[r2SCAN] Sc3AlO6 (Cmc21): C11 = 354 GPa, C12 = 79.3 GPa, C13 = 101 GPa, C22 = 292 GPa, C23 = 98.2 GPa, C33 = 398 GPa
[r2SCAN] PtYGeSi (Cmcm): C44 = 49.2 GPa, C55 = 46.1 GPa, C66 = 41.9 GPa
[r2SCAN+rVV10] Tb3SiBr3 (I4132): C11 = 112 GPa, C12 = 10.3 GPa, C44 = 18.9 GPa
[r2SCAN] CoMnV6 (P4/mmm): C11 = 256 GPa, C12 = 152 GPa, C13 = 80.9 GPa, C33 = 309 GPa, C44 = 57.2 GPa, C66 = 118 GPa
[r2SCAN] SrAl2TeO6 (C2/c): C44 = 47.9 GPa, C55 = 53.5 GPa, C66 = 64.2 GPa, C15 = 25.9 GPa, C25 = -2.6 GPa, C35 = 25.5 GPa
[r2SCAN+rVV10] Sb3Te2Se2 (C2/m): C44 = 9.1 GPa, C55 = 18.2 GPa, C66 = 11.6 GPa, C15 = -2.5 GPa, C25 = 2.0 GPa, C35 = 9.2 GPa
[r2SCAN] Sn2ZnEr (P4/nmm): C11 = 118 GPa, C12 = 56.3 GPa, C13 = 46.5 GPa, C33 = 95.2 GPa, C44 = 30.4 GPa, C66 = 55.0 GPa
[r2SCAN] In5TaZr6 (Cmmm): C11 = 138 GPa, C12 = 74.4 GPa, C13 = 99.2 GPa, C22 = 156 GPa, C23 = 90.5 GPa, C33 = 123 GPa
[r2SCAN] Ga4PdSr (Cmcm): C11 = 122 GPa, C12 = 34.5 GPa, C13 = 57.0 GPa, C22 = 119 GPa, C23 = 34.9 GPa, C33 = 98.0 GPa
[r2SCAN+U] MnSe2O6 (P2_1/c): C46 = 10.0 GPa
[r2SCAN] Al6Zn2La (P4/mmm): C11 = 145 GPa, C12 = 44.0 GPa, C13 = 53.9 GPa, C33 = 148 GPa, C44 = 5.0 GPa, C66 = 23.8 GPa
[r2SCAN+rVV10] C8H16Cl2S2Se (C2/c): C46 = 1.8 GPa